Task: estimate the HSE06 result for the H<sub>i</sub>–N<sub>i</sub> complex in wurtzite GaN (charge +1, spin 1/2, about C1 symmetry, nucleus: Ga with 4 N at 1.90 to 1.94 Å, 1.92 Å from the atom with the most spin).
Answer: quadrupole coupling eQVzz/h of ⁶⁹Ga 24.9 MHz, field-gradient asymmetry η 0.87, net spin on the atom (in its Voronoi cell) -0.004 electrons, net s spin on the atom (in its PAW sphere) -0.004 electrons, net p spin on the atom (in its PAW sphere) -0.010 electrons and net d spin on the atom (in its PAW sphere) 0.005 electrons